With PET-MAD-S 1.6 (machine-learned potential), we obtain for ordered Cd0.25Hg0.75Se (P-43m, #215) (remark: without LO-TO splitting) a maximum zone-center phonon frequency (no LO-TO splitting) of 172 cm⁻¹.

Calculations on half-Heusler NbCoSb (F-43m, #216) with PET-OMAD-S (machine-learned potential) (remark: without LO-TO splitting) yield a maximum zone-center phonon frequency (no LO-TO splitting) of 223 cm⁻¹.

Calculations on CdHg4ZnSe6 (Cm, #8) with Stillinger-Weber (force field) (remark: without LO-TO splitting) yield a maximum zone-center phonon frequency (no LO-TO splitting) of 293 cm⁻¹.

With PET-OMAD-S (machine-learned potential), we obtain for Zn2AsBr (R3m, #160) (+2.25% uniaxial strain parallel to [11-20]) (remark: without LO-TO splitting) a maximum zone-center phonon frequency (no LO-TO splitting) of 266 cm⁻¹.